DD-PBE0 on HSE06 geometries run on wurtzite zinc monoxide, O-site N neighboring Zn-site Li (N_O–Li_Zn), -1 charge state, S = 1/2, near-C3v symmetry finished: summed spin population Σρ(Li) = 0.04 electrons, summed spin population Σρ(N) = 0.84 electrons, summed spin population Σρ(O) = 0.08 electrons, summed spin population Σρ(Zn) = 0.04 electrons
PBEsol on rescaled r2SCAN geometries run on scandium trialuminide in Pm-3m, cubic, suspended (111)-oriented film, 3.07 nm in thickness,, 13 atomic layers thick, top surface covered by an ordered oxygen overlayer at 3.5 atoms nm⁻² finished: Fermi-level DOS normalized per conductor atom = 0.337 states/(eV atom)
HSE06 on r2SCAN geometries run on a-In–Ga–Zn–O with cation ratio In:Ga:Zn = 2:1:1, O atom (bonded to 3 In and 1 Zn; 3.18 Å from the defect) at an O vacancy with one H 2.1 Å away (charge -1; as H on metal; the missing O was bonded to 2 Ga and 1 Zn; the metals nearest to the vacant site are Ga at 1.6 Å, Zn at 1.9 Å, Ga at 1.9 Å, Ga at 2.7 Å and Zn at 3.4 Å) (remark: such values missed their lab check; a learned potential made the glass; it may ionize in a larger cell; metals trap two of the electrons, and in HSE06 such forms are almost never as stable as charge +1) finished: ¹⁷O quadrupole coupling C_Q (eQV_zz/h) = -3.00 MHz
RPBE on rescaled rev-vdW-DF2 geometries run on Nb_Ni in NiAl(110) (Al/Ni-terminated, site depth 4.2 Å) (remark: the same calculation in rev-vdW-DF2 missed its lab check on pure metals) finished: substitution energy of Nb for Ni relative to solid Nb and ferromagnetic bulk Ni = 2.12 eV
r2SCAN+rVV10 run on amorphous HfOF2 model, reaction Hf* + 4 F* + 3 HI(g) → Hf vacancy + HfFI3(g) + 3 HF(g) at a top Hf atom (originally bonded to 6 F), A = 1.39 nm² per surface cell (remark: this method missed its lab check on which materials etch; one site of one small amorphous model) finished: overall reaction energy per atom removed = 3.93 eV
HSE06-D3(BJ)//r2SCAN+rVV10 run on clean a-InGaZnO4 slab, reaction WF6 → WF5* + F* (dissociative adsorption), lateral cell size 1.16 nm² (remark: one patch of a glass that a learned potential made) finished: calculated thin-slab band gap with surface states for the starting surface = 2.99 eV, position of the slab's highest filled level on the vacuum scale prior to the reaction step = -8.02 eV, position of the initial slab's lowest empty electronic state relative to E_vac = -5.03 eV
RPBE//rev-vdW-DF2 run on reaction Al(CH3)3* → Al(CH3)2* + CH3* on Rh(111) precovered with 1.3 hfac per nm², 1.57 nm² cell, hfac: hexafluoroacetylacetonate (remark: an adsorbed state may be short-lived) finished: Ea from the adsorbed reactant = 0.10 eV
PBEsol on HSE06 geometries run on zinc-blende indium monophosphide in F-43m, cubic, H at an interstitial site neighboring an In vacancy defect (H_i–v_In), charge -1, spin 1/2, about Cs symmetry, nucleus: In with 4 P at 2.54 to 2.57 Å, 2.56 Å from the atom with the most spin, mean of 2 alike (remark: the isotropic part lacks core polarization) finished: A_iso(¹¹⁵In) = -67.5 MHz, ¹¹⁵In dipolar hyperfine coupling T (A∥ = A_iso + 2T) = -1.66 MHz
DFT (r2SCAN) run on aluminium nitride in P63mc, hexagonal, iron on the aluminum sublattice at a threading mixed dislocation with b = 1/3⟨11-23⟩, b = (1/3)⟨11-23⟩, u = [0001], gliding on (1-100), lowest-energy core of those found, linear defect density 1/(10.0 Å) finished: dNN(Fe), bulk, q = 0 = 1.96 Å, Löwdin partial charge of Fe in the bulk for the 0 charge state = 1.58 e, Hirshfeld-projected atomic moment of iron in the bulk for defect charge 0 = 3.89 μ_B, relaxation volume in the bulk, charge state 0 = 2.6 Å3
r2SCAN+rVV10 run on Zr(NEtMe)4 adsorbed on fluorinated bixbyite In2O3(111), with 3.4 bridging F per nm², non-dissociative adsorption, θ = 0.56 nm⁻² (remark: not checked against measurements; a bond of the surface opens) finished: E_ads (negative for stable adsorption) = -2.89 eV
hybrid DFT (HSE06) run on one incorporated water molecule, molecular or as an OH pair, in amorphous In-Ga-O with atomic ratio In:Ga = 3:1, average over sites adjoining voids, EF set to the CBM, water-vapour reference (remark: a learned potential made the glass; not checked against measurements, and a related check on crystals missed; without dispersion) finished: E_f at q = 0, intact molecule = -0.22 eV
PBEsol on HSE06 geometries run on rutile SnO2 in P42/mnm, Mn on Sn's site, charge 0, spin 3/2, about D2h symmetry, nucleus: O with 3 Sn at 2.05 to 2.07 Å, 3.8 Å from the atom with the most spin, mean of 4 alike finished: ¹⁷O isotropic hyperfine coupling constant = -1.84 MHz, uniaxial hyperfine constant b of the oxygen-17 nucleus (A∥ = a + 2b) = -0.35 MHz, electric quadrupole interaction constant eQV_zz/h of O-17 = 6.47 MHz, N↑ − N↓ in the atom's Voronoi cell = 0.007 electrons